compound; space group; case; functional; V/N [Å^3/atom]
La6 S1 Sb3 Se2; C2/m, No. 12; [010] axis strained uniaxially by -3%; PBEsol; 29.4